{"formula": "Ni₅GaSe₈", "sg": "I4̄m2", "xc": "MGGAC", "near-Fermi-level density of states (DOS, window half-width ≈ 0.4 eV) [states/eV per atom]": 0.634}
{"formula": "CoCu₃Al₆", "sg": "P3m1", "case": "Al-site Zn (site 6 of 6), 1 in 18", "xc": "AM05", "near-Fermi-level density of states (DOS, window half-width ≈ 0.4 eV) [states/eV per atom]": 0.216}
{"formula": "Y₆Rh₅Ga", "sg": "C2/m", "case": "neutral C at an interstitial site, 24-atom cell", "xc": "r2SCAN+D3(BJ)", "near-Fermi-level density of states (DOS, window half-width ≈ 0.4 eV) [states/eV per atom]": 0.487}
{"formula": "Fe₁₅Pd", "sg": "Pm3̄m", "case": "neutral Fe monovacancy (site 4 of 4), 32-atom cell", "xc": "DFT-PBEsol", "near-Fermi-level density of states (DOS, window half-width ≈ 0.4 eV) [states/eV per atom]": 1.032, "DOS spin polarization near EF [%]": 9.50, "M_tot per cell [μB]": 67.36, "largest local spin magnetic moment μ_spin [μB]": 2.497}
{"formula": "L12 TiCo₃", "xc": "OFR2", "near-Fermi-level density of states (DOS, window half-width ≈ 0.4 eV) [states/eV per atom]": 1.046, "DOS spin polarization near EF [%]": -54.92, "largest local spin magnetic moment μ_spin [μB]": 1.064}
{"formula": "Au₆CuIn₂", "sg": "P4₂/mnm", "xc": "DFT (r2SCAN)", "near-Fermi-level density of states (DOS, window half-width ≈ 0.4 eV) [states/eV per atom]": 0.241}
{"formula": "Ti₆CSb₂", "sg": "P6̄2m", "case": "neutral Sb self-interstitial, 27-atom cell", "xc": "DFT-PBEsol", "near-Fermi-level density of states (DOS, window half-width ≈ 0.4 eV) [states/eV per atom]": 0.744}
{"formula": "TiIrAu", "sg": "C2/m", "xc": "DFT-PBEsol", "near-Fermi-level density of states (DOS, window half-width ≈ 0.4 eV) [states/eV per atom]": 0.608}
{"formula": "FeCo₈Ni", "sg": "Pm", "case": "Fe-site Zn, 1 in 4", "xc": "DFT (r2SCAN)", "near-Fermi-level density of states (DOS, window half-width ≈ 0.4 eV) [states/eV per atom]": 0.808, "DOS spin polarization near EF [%]": -69.23, "M_tot per cell [μB]": 67.43, "largest local spin magnetic moment μ_spin [μB]": 2.899}
{"formula": "Mg₃TiRh₄", "sg": "P4/mmm", "case": "neutral Mg monovacancy (site 1 of 3), 32-atom cell", "xc": "hybrid DFT (HSE06)", "near-Fermi-level density of states (DOS, window half-width ≈ 0.4 eV) [states/eV per atom]": 0.367}
{"formula": "Fe₃Ge", "sg": "Pm3̄m", "case": "Ge-site Li, 1 in 8", "xc": "r2SCAN+rVV10", "near-Fermi-level density of states (DOS, window half-width ≈ 0.4 eV) [states/eV per atom]": 0.464, "DOS spin polarization near EF [%]": -7.50, "largest local spin magnetic moment μ_spin [μB]": 2.701}
{"formula": "full-Heusler TiMn₂Al", "case": "neutral Mn-on-Ti antisite defect, 32-atom cell", "xc": "DFT-PBEsol", "near-Fermi-level density of states (DOS, window half-width ≈ 0.4 eV) [states/eV per atom]": 0.802, "DOS spin polarization near EF [%]": -56.92, "M_tot per cell [μB]": 24.52, "largest local spin magnetic moment μ_spin [μB]": 1.740}
{"formula": "Rh₂ZnGe", "sg": "P4/mmm", "xc": "DFT-PBEsol", "near-Fermi-level density of states (DOS, window half-width ≈ 0.4 eV) [states/eV per atom]": 0.409}
{"formula": "ScCoSn₄", "sg": "Fmmm", "case": "neutral Sc-on-Sn antisite defect (site 2 of 2), 24-atom cell", "xc": "hybrid DFT (HSE06)", "near-Fermi-level density of states (DOS, window half-width ≈ 0.4 eV) [states/eV per atom]": 0.379}
{"formula": "Si₃Te₄", "sg": "C2/m", "xc": "DFT (LDA)", "near-Fermi-level density of states (DOS, window half-width ≈ 0.4 eV) [states/eV per atom]": 0.343}
{"formula": "ZrCu₄Al", "sg": "F4̄3m", "xc": "HISS", "near-Fermi-level density of states (DOS, window half-width ≈ 0.4 eV) [states/eV per atom]": 0.423}